Simulation summary

A Zn atom (bonded to 4 O at 1.94 to 2.00 Å) (the higher in coupling of 2 such) in amorphous In-Zn-O with In:Zn = 1:5 (defect-free, quenched sample 3) was studied in r2SCAN (remark: such values missed their lab check; a learned potential made the glass), where its quadrupole coupling C_Q of ⁶⁷Zn equals 17.4 MHz and its field-gradient asymmetry η equals 0.54.
Within HSE06 on r2SCAN geometries, a Zn atom (bonded to 4 O and 1 H; to 5 O without the defect; 1.80 Å from the defect) at an O vacancy holding one H (charge -1; as H on metal; the missing O was bonded to 1 In and 3 Zn; nearest metals Zn at 1.9 Å, Zn at 2.1 Å, Zn at 2.1 Å, In at 2.2 Å and Zn at 3.1 Å) in amorphous In-Zn-O with In:Zn = 1:3 (remark: such values missed their lab check; a learned potential made the glass; it may ionize in a larger cell; metals trap two of the electrons, and in HSE06 such forms are almost never as stable as charge +1) is found to have a quadrupole coupling C_Q of ⁶⁷Zn of -12.4 MHz.
Within r2SCAN, a Zn atom (neighbours O at 1.94, 1.95 and 1.97 Å; H at 1.69 Å; nearest metal Zn at 2.88 Å; 1.69 Å from the defect) at an O vacancy holding one H (charge +1; as H on metal; the missing O was bonded to 2 In and 2 Zn; nearest metals Zn at 2.0 Å, In at 2.1 Å, Zn at 2.1 Å, In at 2.5 Å and Zn at 2.9 Å) in amorphous In-Zn-O with In:Zn = 1:2 (remark: such values missed their lab check; a learned potential made the glass) is found to have a quadrupole coupling C_Q of ⁶⁷Zn of -13.4 MHz and a field-gradient asymmetry η of 0.15.
A Zn atom (bonded to 4 O; 3.75 Å from the defect) at an O vacancy (charge 0; the missing O was bonded to 2 Ga and 1 Zn; nearest metals Zn at 1.5 Å, Ga at 1.9 Å, Ga at 2.4 Å, Zn at 3.2 Å and Zn at 3.4 Å) in amorphous Ga-Zn oxide (Ga:Zn = 1:2) was studied in LAK on r2SCAN geometries (remark: such values missed their lab check; a learned potential made the glass), where its quadrupole coupling C_Q of ⁶⁷Zn equals 32.6 MHz.
Within r2SCAN, a Zn atom (bonded to 4 O; 3.75 Å from the defect) at an O vacancy (charge 0; the missing O was bonded to 2 Ga and 1 Zn; nearest metals Ga at 1.3 Å, Ga at 1.5 Å, Zn at 2.6 Å, Zn at 3.1 Å and Zn at 3.1 Å) in amorphous Ga-Zn-O with Ga:Zn = 1:5 (remark: such values missed their lab check; a learned potential made the glass) is found to have a quadrupole coupling C_Q of ⁶⁷Zn of -34.0 MHz and a field-gradient asymmetry η of 0.57.
A Zn atom (bonded to 4 O; 2.42 Å from the defect) at an O vacancy with one H 2.2 Å away (charge -1; as H on metal; the missing O was bonded to 1 Ga and 3 Zn; the metals nearest to the vacant site are Ga at 1.5 Å, Zn at 1.7 Å, Zn at 1.8 Å, Zn at 2.0 Å and Ga at 3.3 Å) in amorphous Ga-Zn-O with Ga:Zn = 1:1 was studied in LAK on r2SCAN geometries (remark: such values missed their lab check; a learned potential made the glass; metals trap two of the electrons), where its quadrupole coupling C_Q of ⁶⁷Zn equals 20.7 MHz.
Within r2SCAN, a Zn atom (bonded to 4 O; 2.67 Å from the defect) at an O vacancy with one H 4.4 Å away (charge +1; as H on metal; the missing O was bonded to 2 Ga and 1 Zn; the metals nearest to the vacant site are Ga at 1.8 Å, Ga at 2.0 Å, Zn at 2.7 Å, Zn at 2.9 Å and Zn at 3.2 Å) in a-InGaZnO4 cooled at a rate of 3 × 10¹² K/s (remark: such values missed their lab check; a learned potential made the glass) is found to have a quadrupole coupling C_Q of ⁶⁷Zn of 31.1 MHz and a field-gradient asymmetry η of 0.44.
Within HSE06 on r2SCAN geometries, a Zn atom (bonded to 4 O; 3.57 Å from the defect) at an O vacancy holding one H (charge -1; as H on metal; the missing O was bonded to 1 In, 1 Ga and 2 Zn; nearest metals In at 1.6 Å, Ga at 1.6 Å, Zn at 2.5 Å, Ga at 2.9 Å and Zn at 2.9 Å) in amorphous mixed oxide of indium, gallium and zinc in the atomic proportions 1:1:2 (remark: such values missed their lab check; a learned potential made the glass; metals trap two of the electrons, and in HSE06 such forms are almost never as stable as charge +1) is found to have a quadrupole coupling C_Q of ⁶⁷Zn of -18.5 MHz.
Within LAK on r2SCAN geometries, a Zn atom (bonded to 4 O; to 6 O without the defect; 2.75 Å from the defect) at an O vacancy holding one H (charge +1; as H on metal; the missing O was bonded to 3 Ga and 1 Zn; nearest metals Ga at 1.7 Å, Ga at 2.1 Å, Ga at 2.3 Å, Zn at 2.8 Å and Ga at 3.5 Å) in amorphous Ga-Zn-O with Ga:Zn = 5:1 (remark: such values missed their lab check; a learned potential made the glass) is found to have a quadrupole coupling C_Q of ⁶⁷Zn of 28.9 MHz.
Within LAK on r2SCAN geometries, a Zn atom (bonded to 4 O; 3.97 Å from the defect) at an O vacancy holding one H (charge +1; as H on metal; the missing O was bonded to 4 In; nearest metals In at 1.9 Å, In at 2.4 Å, In at 2.4 Å, In at 2.8 Å and Zn at 3.5 Å) in amorphous In-Zn-O with In:Zn = 2:1 (remark: such values missed their lab check; a learned potential made the glass) is found to have a quadrupole coupling C_Q of ⁶⁷Zn of -13.9 MHz.
A Zn atom (bonded to 4 O; 2.32 Å from the defect) at an O vacancy holding two H (charge 0; as two H on metals; the missing O was bonded to 1 In and 2 Ga; nearest metals Ga at 2.0 Å, Ga at 2.2 Å, In at 2.7 Å, In at 3.4 Å and In at 3.6 Å) in amorphous In-Ga-Zn oxide (In:Ga:Zn = 3:1:1) was studied in HSE06 on r2SCAN geometries (remark: such values missed their lab check; a learned potential made the glass), where its quadrupole coupling C_Q of ⁶⁷Zn equals -34.8 MHz.
Within LAK on r2SCAN geometries, a Zn atom (bonded to 4 O; 2.42 Å from the defect) at interstitial H (charge -1; as a hydroxyl; nearest metals Ga at 2.3 Å, Zn at 2.4 Å, In at 2.7 Å, Zn at 2.8 Å and In at 2.9 Å) in amorphous mixed oxide of indium, gallium and zinc in the atomic proportions 5:1:3 (remark: such values missed their lab check; a learned potential made the glass; it may ionize in a larger cell; metals trap two of the electrons, and in HSE06 such forms are almost never as stable as charge +1; includes a lasting rearrangement of the glass) is found to have a quadrupole coupling C_Q of ⁶⁷Zn of 24.4 MHz.
A Zn atom (bonded to 5 O; 2.54 Å from the defect) at interstitial H (charge +1; as a hydroxyl; nearest metals Zn at 2.5 Å, Zn at 2.5 Å, Zn at 2.5 Å, In at 2.7 Å and In at 2.8 Å) in amorphous In-Zn-O with In:Zn = 1:1 was studied in HSE06 on r2SCAN geometries (remark: such values missed their lab check; a learned potential made the glass; includes a lasting rearrangement of the glass), where its quadrupole coupling C_Q of ⁶⁷Zn equals -22.6 MHz.
A Zn atom (bonded to 4 O at 1.92 to 1.99 Å) in amorphous mixed oxide of indium, gallium and zinc in the atomic proportions 2:1:3 (defect-free, quenched sample 6) was studied in HSE06 on r2SCAN geometries (remark: such values missed their lab check; a learned potential made the glass), where its quadrupole coupling C_Q of ⁶⁷Zn equals 11.8 MHz.
A Zn atom (with a share of the trapped electrons; neighbours O at 1.94, 1.95 and 2.20 Å; nearest metal In at 2.61 Å; 4.12 Å from the defect) at interstitial H (charge -1; as a hydroxyl; nearest metals Ga at 2.4 Å, In at 2.5 Å, Ga at 2.7 Å, Zn at 2.7 Å and In at 2.7 Å) in amorphous mixed oxide of indium, gallium and zinc in the atomic proportions 2:1:1 was studied in r2SCAN (remark: such values missed their lab check; a learned potential made the glass; metals trap two of the electrons, and in HSE06 such forms are almost never as stable as charge +1; includes a lasting rearrangement of the glass; the sign means little, as η is near 1), where its quadrupole coupling C_Q of ⁶⁷Zn equals -23.2 MHz and its field-gradient asymmetry η equals 1.
A Zn atom (bonded to 3 O; to 4 O without the defect; 3.83 Å from the defect) at interstitial H (charge -1; as a hydroxyl; nearest metals Zn at 2.4 Å, In at 2.6 Å, In at 2.6 Å, In at 2.7 Å and In at 2.9 Å) in amorphous In-Zn-O with In:Zn = 5:1 was studied in r2SCAN (remark: such values missed their lab check; a learned potential made the glass; metals trap two of the electrons, and in HSE06 such forms are almost never as stable as charge +1; includes a lasting rearrangement of the glass), where its quadrupole coupling C_Q of ⁶⁷Zn equals -15.5 MHz and its field-gradient asymmetry η equals 0.19.
A Zn atom (bonded to 4 O; to 3 O without the defect; 3.92 Å from the defect) at interstitial H (charge +1; as a hydroxyl; nearest metals Ga at 2.4 Å, Zn at 2.5 Å, Ga at 2.6 Å, Ga at 3.0 Å and Ga at 3.1 Å) in amorphous Ga-Zn oxide (Ga:Zn = 2:1) was studied in r2SCAN (remark: such values missed their lab check; a learned potential made the glass), where its quadrupole coupling C_Q of ⁶⁷Zn equals 14.7 MHz and its field-gradient asymmetry η equals 0.53.
Within LAK on r2SCAN geometries, a Zn atom (bonded to 4 O; 3.57 Å from the defect) at interstitial H (charge -1; as H on metal; nearest metals In at 1.8 Å, In at 2.2 Å, Ga at 3.0 Å, Zn at 3.6 Å and In at 3.7 Å) in amorphous mixed oxide of indium, gallium and zinc in the atomic proportions 3:2:1 (remark: such values missed their lab check; a learned potential made the glass; usually not the lowest form at this charge; includes a lasting rearrangement of the glass) is found to have a quadrupole coupling C_Q of ⁶⁷Zn of 21.1 MHz.